Calculated properties

α-cristobalite SiO2 (101) with silanol number αOH = 4.9 nm⁻² (single silanols), O atom (in C10H24N3O3W; bonded to 2 O) of the adsorbed product of the step O-W(NtBu)2(NMe2)* + O3 → O-W(NtBu)2(NMeCH2-OOOH)* (earlier: W(NtBu)2(NMe2)2 binds at O-H and loses NMe2 as HNMe2), coverage 0.61 per nm²; r²SCAN+rVV10 (remark: the product may have lower forms); minimum bond distance r_min(O–O): 1.43 Å; d_max(O–O): 1.44 Å; height h above the top non-H atom of the adsorbate-free slab: 2.5 Å